When Nb4Ru5Zn (P4/mmm) is calculated with MACE-MPA-0 (machine-learned potential), the elastic stiffness constant C$_{11}$ is 216.7 GPa, the elastic stiffness constant C$_{12}$ is 222.2 GPa, the elastic stiffness constant C$_{13}$ is 171.9 GPa, the elastic stiffness constant C$_{33}$ is 270.2 GPa and the elastic stiffness constant C$_{44}$ is 61.29 GPa.

When the (11-20) Ru$_{4}$RhNi surface (P3m1) (slab thickness = 8.0 Å) is calculated with HISS, the WF is 4.35 eV.

We ran r2SCAN+SOC on a La-on-Y substitution in Y$_{3}$Sc$_{2}$Sb$_{3}$ (P6$_{3}$/mcm) (dopant: La, 8.33%) and found that its density of electronic states g(E) within roughly 0.4 eV on either side of the Fermi level is 0.779 states/eV per atom.

When the (10-10) surface of BaPd2Au (R-3m) (8.0 Å film) is calculated with MS-B86bl, the WF is 3.45 eV.

We ran HSE06 on the (110) Pd$_{2}$AuBi surface (Fm-3m) (slab thickness = 7.0 Å) and found that its computed band gap E$_{g}$ is 0.00 eV.

We ran r2SCAN on a neutral Ni vacancy in MgPt$_{2}$Ni (P4/mmm) (32-atom supercell, elemental reference states) and found that its energy of formation is 1.05 eV.

When a (10-10)-oriented film of PdAuSb$_{2}$ (thickness ≈ 15 Å, Sn substituted for the outermost Sb) is calculated with optB86b-vdW, the computed band gap E$_{g}$ is 0.00 eV.

We ran HSE06 on hexagonal LaH3O3 (P63/m) and found that its a-axis length is 6.579 Å and its c lattice constant is 3.832 Å. As measured, it has a = 6.523, c = 3.855 Å (hexagonal).

We ran LDA on a neutral B interstitial defect in Mg$_{3}$RhAl$_{3}$Si$_{2}$ (P31m) (54-atom supercell, elemental reference states) (remark: doubtful: it includes the strain energy of another functional's geometry) and found that its energy of formation is 0.83 eV.

We ran N12 on a neutral Sb-on-As antisite in Al6PAsSb4 (P1) (48-atom cell, from the pure elements) and found that its energy of formation is 0.63 eV.

When a F-on-Cl substitution (next to 1 Ag) in tetragonal double perovskite Cs$_{2}$AgAuCl$_{6}$ (on 1 of 24 sublattice sites) is calculated with r2SCAN, the a-axis length is 7.307 Å, the c lattice constant is 11.08 Å, the average distance from the impurity site to its closest neighbour is 2.090 Å and the lattice volume change on a per-atom basis is -1.255 %.

We ran optB88-vdW on Zr$_{6}$FeSb$_{2}$ (P-62m) and found that its density of electronic states g(E) within roughly 0.4 eV on either side of the Fermi level is 0.993 states/eV per atom.

We ran PET-MAD-S 1.6 (machine-learned potential) on a Ta-on-Mo substitution in NbMoSi$_{2}$C$_{4}$ (P3m1) (on 1 of 4 sublattice sites) and found that its substitution energy E$_{sub}$ is -1.02 eV.

We ran B3LYP on a neutral O interstitial in Ga7PAs6 (R3m) (42-atom cell) and found that its computed max. energy gap near E$_{F}$ is 1.716 eV and its computed energy of the lowest unoccupied state relative to the highest occupied state is 1.716 eV.

We ran r2SCAN on Au$_{2}$Al (Cmc2$_{1}$) and found that its density of electronic states g(E) within roughly 0.2 eV on either side of the Fermi level is 0.257 states/eV per atom.

When Ir$_{5}$Sn$_{7}$ (I4mm) is calculated with mBEEF, the density of electronic states g(E) within roughly 0.4 eV on either side of the Fermi level is 0.370 states/eV per atom.

We ran r2SCAN on a neutral Hf vacancy in Hf2TaNbC4 (R-3m) (32-atom cell) and found that its density of electronic states g(E) within roughly 0.4 eV on either side of the Fermi level is 0.219 states/eV per atom.

When Ta$_{3}$NbSn$_{2}$O$_{12}$ (P1) is calculated with MACE-MPA-0 (machine-learned potential), the K$_{0}$ is 96 GPa.

When a Na-on-Sc substitution in Sc$_{4}$C$_{3}$ (I-43d) (on 1 of 16 sublattice sites) is calculated with r2SCAN, the a-axis length is 7.205 Å, the mean dopant–neighbour distance over the 3 closest atoms is 2.452 Å and the lattice volume change on a per-atom basis is 0.002 %.

When Heusler MnCo$_{2}$Si is calculated with r2SCAN, the density of electronic states g(E) within roughly 0.4 eV on either side of the Fermi level is 0.314 states/eV per atom, the spin polarization around the Fermi energy is 64.47 % and the highest spin moment of any atom is 3.249 Bohr magnetons. When it is measured, the ordered moment is 3.57 μB (Heusler, for Mn).

When ZrAgAl (P6$_{3}$/mmc) is calculated with MS0 (remark: doubtful: it includes the strain energy of another functional's geometry), the enthalpy of formation is -0.39 eV/atom.

When the (11-20) cobalt aluminide surface (P3m1) (slab thickness = 8.0 Å) is calculated with r2SCAN, the total magnetic moment per atom is 0.71 μB/atom.

When a sheet of Ga4TeSeS2 is calculated with HSE06, the computed band gap E$_{g}$ is 2.42 eV.

We ran PBEsol on Au2Cu3 (R-3m) and found that its enthalpy of formation is 0.08 eV/atom.

We ran r2SCAN+SOC on the (010) NbW$_{2}$ surface (Cmmm) (slab thickness = 13.5 Å) and found that its density of electronic states g(E) within roughly 0.2 eV on either side of the Fermi level is 0.618 states/eV per atom.

We ran r2SCAN on Ni substituting for Ir (next to 10 Ir and 2 Ti) in TiIr7 (Fm-3m) (1 in 28) and found that its density of electronic states g(E) within roughly 0.4 eV on either side of the Fermi level is 0.708 states/eV per atom.

We ran OFR2 on molybdenum diphosphide (Cmc2$_{1}$) and found that its density of electronic states g(E) within roughly 0.4 eV on either side of the Fermi level is 0.183 states/eV per atom.

When an Ag-on-Bi substitution (9-fold site) in Sr$_{2}$Bi$_{3}$ (C2/m) (on 1 of 15 sublattice sites) is calculated with r2SCAN, the density of electronic states g(E) within roughly 0.4 eV on either side of the Fermi level is 0.264 states/eV per atom.

We ran PBEsol on O substituting for N in Hf3Zr2C4N (R-3m) (1 in 4) and found that its density of electronic states g(E) within roughly 0.4 eV on either side of the Fermi level is 0.202 states/eV per atom.

We ran HSE06 on Ga3Al2P4Sb (Cm) and found that its enthalpy of formation is -0.50 eV/atom.

When a neutral Ba self-interstitial in BaTl$_{2}$Cr$_{2}$O$_{8}$ (R-3m) (26-atom simulation cell) is calculated with HSE06, the computed energy of the lowest unoccupied state relative to the highest occupied state is 1.625 eV, the M$_{tot}$ per cell is 2 Bohr magnetons and the highest spin moment of any atom is 0.984 Bohr magnetons.

When Sc$_{2}$VAlO$_{6}$ (R3) is calculated with HSE06, the a-axis length is 5.121 Å and the c lattice constant is 13.60 Å.